Computed values

Task: estimate the r2SCAN+rVV10 result for the (100) surface of body-centred tetragonal (P42/mnm) GaN (with water at a chemical potential of -1.0 eV from a free molecule's energy at 0 K, lowest termination found) (remark: not checked against measurements).
Answer: water surface coverage 11.5 H2O per nm²